First-principles data

WC predicts that Al2EuSi2 (P-3m1, #164) (ε_[0001] = +1.5%, uniaxial) (remark: doubtful) has an average DOS within approximately ±0.2 eV of the Fermi level of 0.545 states/eV per atom and a spin polarization near the Fermi level of 73.08 %.
revPBE predicts that WNbAsP3 (Cm, #8) has an average DOS within approximately ±0.2 eV of the Fermi level of 0.403 states/eV per atom.
DFT (LDA) predicts that ordered HgS0.5Te0.5 (P4/nmm, #129) (at a pressure of 3 GPa) has an average DOS within approximately ±0.2 eV of the Fermi level of 0.458 states/eV per atom.
DFT (r2SCAN) predicts that TiN (ε_[111] = +0.8%, uniaxial) has an average DOS within approximately ±0.2 eV of the Fermi level of 0.399 states/eV per atom and a mean Fermi velocity ⟨vF⟩ of 7.400 10⁵ m/s.
rev-vdW-DF2 gives WNbSSe3 (P3m1, #156) an average DOS within approximately ±0.2 eV of the Fermi level of 0.498 states/eV per atom.
DFT-PBEsol gives Mg2Co3Cu3C2 (P-4m2) (on the lattice of Mg2Co3Pt3C2) an average DOS within approximately ±0.2 eV of the Fermi level of 0.690 states/eV per atom, a spin polarization near the Fermi level of -1.76 % and a largest local magnetic moment (spin contribution) of 0.645 Bohr magnetons.
DFT-PBEsol predicts that MgSiAs2 (P3m1, #156) has an average DOS within approximately ±0.2 eV of the Fermi level of 0.258 states/eV per atom and a mean Fermi velocity ⟨vF⟩ of 2.961 10⁵ m/s.
DFT (LDA) predicts that Ru2Cl3Br3 (Amm2) has an average DOS within approximately ±0.2 eV of the Fermi level of 0.729 states/eV per atom.
r²SCAN+rVV10 gives TiY3O6 (P-62m, #189) (biaxially strained by +2% in the (0001) plane) an average DOS within approximately ±0.2 eV of the Fermi level of 0.380 states/eV per atom, a spin polarization near the Fermi level of 76.10 % and a largest local magnetic moment (spin contribution) of 0.663 Bohr magnetons.
DFT (LDA) predicts that Ir2GeSi2 (I4/mmm) (+2.25% biaxial strain in the (001) plane) has an average DOS within approximately ±0.2 eV of the Fermi level of 0.463 states/eV per atom, a strain energy of 15.61 meV atom⁻¹ and a direction-averaged in-plane stress σip (positive for tension) of 6.680 GPa.
DFT-PBE predicts that Ga2Mn3V3N2 (P-4m2, #115) (-1.5% biaxial strain in (110), no Poisson relaxation) has an average DOS within approximately ±0.2 eV of the Fermi level of 0.828 states/eV per atom, a spin polarization near the Fermi level of -0.01 %, a largest local magnetic moment (spin contribution) of 1.675 Bohr magnetons, a strain energy of 7.290 meV atom⁻¹ and a direction-averaged in-plane stress σip (positive for tension) of -7.108 GPa.
DFT-PBE predicts that a 2D sheet of MoZrSe4 has an average DOS within approximately ±0.2 eV of the Fermi level of 0.547 states/eV per atom.